According to PBEsol, from the optical spectrum, KMoO3 [Pm-3m] (wavelength: 633, thickness: 10) has a free-carrier plasma energy of 5.12 eV.

According to r2SCAN, from the optical spectrum, ScHfN2 [P4/mmm] has a free-carrier plasma energy of 6.88 eV.

According to r2SCAN, from the optical spectrum, CaMgIn6 [Fm-3m] has a free-carrier plasma energy of 7.62 eV.

According to r2SCAN+rVV10, from the optical spectrum, NaC8 [R3m] has a free-carrier plasma energy of 4.70 eV.

According to r2SCAN, from the optical spectrum, D022 TaAl3 has a free-carrier plasma energy of 1.98 eV.

According to PBEsol, from the optical spectrum, SrIn4 [I4/m] (wavelength: 633, thickness: 10) has a free-carrier plasma energy of 5.86 eV.

At the r2SCAN, from the optical spectrum level, KHfSe2 [R-3m] (wavelength: 633, thickness: 10) shows a free-carrier plasma energy of 3.71 eV.

At the r2SCAN, from the optical spectrum level, NiPdSb2 [P-3m1] shows a free-carrier plasma energy of 5.84 eV.

At the r2SCAN, from the optical spectrum level, YPd2In [P63/mmc] shows a free-carrier plasma energy of 5.26 eV.

At the r2SCAN+rVV10, from the optical spectrum level, K2Cu5P3 [R3m] shows a free-carrier plasma energy of 4.30 eV.

At the r2SCAN+rVV10, from the optical spectrum level, YZrSb [I4/mmm] shows a free-carrier plasma energy of 3.33 eV.

According to r2SCAN, from the optical spectrum, ScMgPt2 [Fm-3m] has a free-carrier plasma energy of 7.57 eV.

At the r2SCAN+rVV10, from the optical spectrum level, BaMg2Sn2 [P4/nmm] (wavelength: 633, thickness: 10) shows a free-carrier plasma energy of 4.20 eV.

At the r2SCAN, from the optical spectrum level, Pt3CuAl8 [P4/mmm] shows a free-carrier plasma energy of 7.24 eV.

At the r2SCAN, from the optical spectrum level, TiGaAl [I41/amd] shows a free-carrier plasma energy of 3.54 eV.

According to r2SCAN+rVV10, from the optical spectrum, MgHg [Pm-3m] has a free-carrier plasma energy of 9.78 eV.

At the r2SCAN, from the optical spectrum level, FrHg2 [Imma] shows a free-carrier plasma energy of 2.96 eV.

According to r2SCAN, from the optical spectrum, Li3BaHg2 [P6/mmm] has a free-carrier plasma energy of 4.42 eV.

According to PBEsol, from the optical spectrum, RhAs2 [Pa-3] (wavelength: 800, thickness: 10) has a free-carrier plasma energy of 3.60 eV.

According to r2SCAN+rVV10, from the optical spectrum, TaSiTe [P4/nmm] has a free-carrier plasma energy of 3.42 eV.

According to r2SCAN, from the optical spectrum, KNaAu [Pnma] has a free-carrier plasma energy of 2.82 eV.

According to r2SCAN, from the optical spectrum, Lu2B [P-3m1] has a free-carrier plasma energy of 2.81 eV.

According to r2SCAN, from the optical spectrum, L12 TiPd3 [Pm-3m] has a free-carrier plasma energy of 2.67 eV.

At the r2SCAN, from the optical spectrum level, Rb6HCl3 [P3m1] shows a free-carrier plasma energy of 1.97 eV.